monoclinic C2Cl4F2 (space group P21/c) / rev-vdW-DF2 / density: 2.14 g/cm3 / formation energy ΔEcp relative to the most competing phases: 45 meV per atom
Mg2Rh3Bi (space group P-3m1), (01-12) surface / r2SCAN / electron work function: 4.3 eV
(100)-oriented monoclinic MnFeGe2 surface (space group P21) / r2SCAN / surface energy γ: 1.1 J/m2
(210)-oriented orthorhombic Cd4Te3Se surface (space group Pmn21) / r2SCAN+rVV10 / surface energy γ: 0.3 J/m2